CsAgThS₃ (Cmcm) by r2SCAN+rVV10 -> a-axis lattice thermal conductivity at 300 K (r2SCAN, phonon BTE) 3.59 W/m-K, b-axis lattice thermal conductivity at 300 K from the Boltzmann transport equation with r2SCAN 0.90 W/m-K, lattice thermal conductivity along [001] at 300 K obtained by solving the BTE with r2SCAN force constants 2.62 W/m-K, phonon mean free path at 50% cumulative lattice thermal conductivity at 300 K (BTE, r2SCAN) 17.7 nm, average lattice thermal conductivity κL at 300 K without isotope scattering (Boltzmann transport equation, r2SCAN) 2.38 W/m-K, Γ_4ph/Γ_total of heat-carrying phonons at 300 K (r2SCAN, BTE) 14.2 %
Ag₂ZnGeTe₄ (I-4) by r2SCAN+rVV10 -> a-axis lattice thermal conductivity at 300 K (r2SCAN, phonon BTE) 1.24 W/m-K, b-axis lattice thermal conductivity at 300 K from the Boltzmann transport equation with r2SCAN 1.24 W/m-K, lattice thermal conductivity along [001] at 300 K obtained by solving the BTE with r2SCAN force constants 1.16 W/m-K, phonon mean free path at 50% cumulative lattice thermal conductivity at 300 K (BTE, r2SCAN) 45.2 nm, average lattice thermal conductivity κL at 300 K without isotope scattering (Boltzmann transport equation, r2SCAN) 1.22 W/m-K, Γ_4ph/Γ_total of heat-carrying phonons at 300 K (r2SCAN, BTE) 26.4 %
Cs₂MnTe₂ (Ibam) by r²SCAN (remark: without scattering by spins) -> a-axis lattice thermal conductivity at 300 K (r2SCAN, phonon BTE) 0.48 W/m-K, b-axis lattice thermal conductivity at 300 K from the Boltzmann transport equation with r2SCAN 0.40 W/m-K, lattice thermal conductivity along [001] at 300 K obtained by solving the BTE with r2SCAN force constants 1.02 W/m-K, average lattice thermal conductivity κL at 300 K without isotope scattering (Boltzmann transport equation, r2SCAN) 0.64 W/m-K, max. principal κL (300 K, BTE, r2SCAN) 1.02 W/m-K
AgInTeS (I2₁2₁2₁) by r²SCAN -> a-axis lattice thermal conductivity at 300 K (r2SCAN, phonon BTE) 0.53 W/m-K, b-axis lattice thermal conductivity at 300 K from the Boltzmann transport equation with r2SCAN 0.73 W/m-K, lattice thermal conductivity along [001] at 300 K obtained by solving the BTE with r2SCAN force constants 0.63 W/m-K, phonon mean free path at 50% cumulative lattice thermal conductivity at 300 K (BTE, r2SCAN) 13.7 nm, average lattice thermal conductivity κL at 300 K without isotope scattering (Boltzmann transport equation, r2SCAN) 0.63 W/m-K, Γ_4ph/Γ_total of heat-carrying phonons at 300 K (r2SCAN, BTE) 31.4 %
AgZn₂AlSe₄ (I-42m) by r2SCAN+rVV10 -> a-axis lattice thermal conductivity at 300 K (r2SCAN, phonon BTE) 3.15 W/m-K, b-axis lattice thermal conductivity at 300 K from the Boltzmann transport equation with r2SCAN 3.15 W/m-K, lattice thermal conductivity along [001] at 300 K obtained by solving the BTE with r2SCAN force constants 2.70 W/m-K, phonon mean free path at 50% cumulative lattice thermal conductivity at 300 K (BTE, r2SCAN) 49.6 nm, average lattice thermal conductivity κL at 300 K without isotope scattering (Boltzmann transport equation, r2SCAN) 3.04 W/m-K, Γ_4ph/Γ_total of heat-carrying phonons at 300 K (r2SCAN, BTE) 24.0 %
Zn₂ScSbO₆ (R3) by r²SCAN -> a-axis lattice thermal conductivity at 300 K (r2SCAN, phonon BTE) 4.72 W/m-K, b-axis lattice thermal conductivity at 300 K from the Boltzmann transport equation with r2SCAN 4.72 W/m-K, lattice thermal conductivity along [001] at 300 K obtained by solving the BTE with r2SCAN force constants 4.57 W/m-K, phonon mean free path at 50% cumulative lattice thermal conductivity at 300 K (BTE, r2SCAN) 42.6 nm, average lattice thermal conductivity κL at 300 K without isotope scattering (Boltzmann transport equation, r2SCAN) 4.70 W/m-K, Γ_4ph/Γ_total of heat-carrying phonons at 300 K (r2SCAN, BTE) 16.1 %
Cu₆TaNbS₈ (P-4m2) by r²SCAN -> a-axis lattice thermal conductivity at 300 K (r2SCAN, phonon BTE) 4.04 W/m-K, b-axis lattice thermal conductivity at 300 K from the Boltzmann transport equation with r2SCAN 4.04 W/m-K, lattice thermal conductivity along [001] at 300 K obtained by solving the BTE with r2SCAN force constants 4.14 W/m-K, phonon mean free path at 50% cumulative lattice thermal conductivity at 300 K (BTE, r2SCAN) 52.6 nm, average lattice thermal conductivity κL at 300 K without isotope scattering (Boltzmann transport equation, r2SCAN) 4.10 W/m-K, Γ_4ph/Γ_total of heat-carrying phonons at 300 K (r2SCAN, BTE) 9.3 %
PbGa₂O₄ (Ama2) by r²SCAN -> a-axis lattice thermal conductivity at 300 K (r2SCAN, phonon BTE) 1.16 W/m-K, b-axis lattice thermal conductivity at 300 K from the Boltzmann transport equation with r2SCAN 1.32 W/m-K, lattice thermal conductivity along [001] at 300 K obtained by solving the BTE with r2SCAN force constants 1.14 W/m-K, phonon mean free path at 50% cumulative lattice thermal conductivity at 300 K (BTE, r2SCAN) 3.1 nm, average lattice thermal conductivity κL at 300 K without isotope scattering (Boltzmann transport equation, r2SCAN) 1.21 W/m-K, Γ_4ph/Γ_total of heat-carrying phonons at 300 K (r2SCAN, BTE) 29.5 %
In3GaP4 (P-43m) by r2SCAN+rVV10 -> a-axis lattice thermal conductivity at 300 K (r2SCAN, phonon BTE) 47.47 W/m-K, b-axis lattice thermal conductivity at 300 K from the Boltzmann transport equation with r2SCAN 47.47 W/m-K, lattice thermal conductivity along [001] at 300 K obtained by solving the BTE with r2SCAN force constants 47.47 W/m-K, phonon mean free path at 50% cumulative lattice thermal conductivity at 300 K (BTE, r2SCAN) 450.2 nm, average lattice thermal conductivity κL at 300 K without isotope scattering (Boltzmann transport equation, r2SCAN) 48.22 W/m-K, Γ_4ph/Γ_total of heat-carrying phonons at 300 K (r2SCAN, BTE) 26.5 %
calcio-olivine (Ca₂SiO₄) by r²SCAN -> a-axis lattice thermal conductivity at 300 K (r2SCAN, phonon BTE) 5.28 W/m-K, b-axis lattice thermal conductivity at 300 K from the Boltzmann transport equation with r2SCAN 8.13 W/m-K, lattice thermal conductivity along [001] at 300 K obtained by solving the BTE with r2SCAN force constants 8.92 W/m-K, phonon mean free path at 50% cumulative lattice thermal conductivity at 300 K (BTE, r2SCAN) 30.3 nm, average lattice thermal conductivity κL at 300 K without isotope scattering (Boltzmann transport equation, r2SCAN) 7.56 W/m-K, Γ_4ph/Γ_total of heat-carrying phonons at 300 K (r2SCAN, BTE) 4.2 %
CaMg₂F₆ (C2/m) by r²SCAN -> a-axis lattice thermal conductivity at 300 K (r2SCAN, phonon BTE) 4.41 W/m-K, b-axis lattice thermal conductivity at 300 K from the Boltzmann transport equation with r2SCAN 6.56 W/m-K, lattice thermal conductivity along [001] at 300 K obtained by solving the BTE with r2SCAN force constants 4.27 W/m-K, phonon mean free path at 50% cumulative lattice thermal conductivity at 300 K (BTE, r2SCAN) 16.7 nm, average lattice thermal conductivity κL at 300 K without isotope scattering (Boltzmann transport equation, r2SCAN) 5.22 W/m-K, Γ_4ph/Γ_total of heat-carrying phonons at 300 K (r2SCAN, BTE) 13.0 %
ordered ZnTe₀.₅S₀.₅ (R3m) by r2SCAN+rVV10 -> a-axis lattice thermal conductivity at 300 K (r2SCAN, phonon BTE) 10.84 W/m-K, b-axis lattice thermal conductivity at 300 K from the Boltzmann transport equation with r2SCAN 10.84 W/m-K, lattice thermal conductivity along [001] at 300 K obtained by solving the BTE with r2SCAN force constants 9.54 W/m-K, phonon mean free path at 50% cumulative lattice thermal conductivity at 300 K (BTE, r2SCAN) 100.6 nm, average lattice thermal conductivity κL at 300 K without isotope scattering (Boltzmann transport equation, r2SCAN) 10.85 W/m-K, Γ_4ph/Γ_total of heat-carrying phonons at 300 K (r2SCAN, BTE) 15.8 %
HgBeTe₂ (I-42d) by r²SCAN -> a-axis lattice thermal conductivity at 300 K (r2SCAN, phonon BTE) 1.70 W/m-K, b-axis lattice thermal conductivity at 300 K from the Boltzmann transport equation with r2SCAN 1.70 W/m-K, lattice thermal conductivity along [001] at 300 K obtained by solving the BTE with r2SCAN force constants 1.53 W/m-K, phonon mean free path at 50% cumulative lattice thermal conductivity at 300 K (BTE, r2SCAN) 122.8 nm, average lattice thermal conductivity κL at 300 K without isotope scattering (Boltzmann transport equation, r2SCAN) 1.65 W/m-K, Γ_4ph/Γ_total of heat-carrying phonons at 300 K (r2SCAN, BTE) 23.6 %
olivine-type Mg₂GeSe₄ by r²SCAN -> a-axis lattice thermal conductivity at 300 K (r2SCAN, phonon BTE) 1.90 W/m-K, b-axis lattice thermal conductivity at 300 K from the Boltzmann transport equation with r2SCAN 2.62 W/m-K, lattice thermal conductivity along [001] at 300 K obtained by solving the BTE with r2SCAN force constants 3.74 W/m-K, phonon mean free path at 50% cumulative lattice thermal conductivity at 300 K (BTE, r2SCAN) 37.9 nm, average lattice thermal conductivity κL at 300 K without isotope scattering (Boltzmann transport equation, r2SCAN) 2.80 W/m-K, Γ_4ph/Γ_total of heat-carrying phonons at 300 K (r2SCAN, BTE) 5.8 %
MgZn2Te3 (Cc) by r²SCAN -> a-axis lattice thermal conductivity at 300 K (r2SCAN, phonon BTE) 12.43 W/m-K, b-axis lattice thermal conductivity at 300 K from the Boltzmann transport equation with r2SCAN 11.57 W/m-K, lattice thermal conductivity along [001] at 300 K obtained by solving the BTE with r2SCAN force constants 12.14 W/m-K, phonon mean free path at 50% cumulative lattice thermal conductivity at 300 K (BTE, r2SCAN) 406.5 nm, average lattice thermal conductivity κL at 300 K without isotope scattering (Boltzmann transport equation, r2SCAN) 12.25 W/m-K, four-phonon contribution to the total scattering rate of heat-carrying phonons at 300 K (r2SCAN) 18.8 %
Cu₂HgSiTe₄ (I-42m) by r2SCAN+rVV10 -> a-axis lattice thermal conductivity at 300 K (r2SCAN, phonon BTE) 2.80 W/m-K, b-axis lattice thermal conductivity at 300 K from the Boltzmann transport equation with r2SCAN 2.80 W/m-K, lattice thermal conductivity along [001] at 300 K obtained by solving the BTE with r2SCAN force constants 2.16 W/m-K, phonon mean free path at 50% cumulative lattice thermal conductivity at 300 K (BTE, r2SCAN) 75.0 nm, average lattice thermal conductivity κL at 300 K without isotope scattering (Boltzmann transport equation, r2SCAN) 2.61 W/m-K, Γ_4ph/Γ_total of heat-carrying phonons at 300 K (r2SCAN, BTE) 22.6 %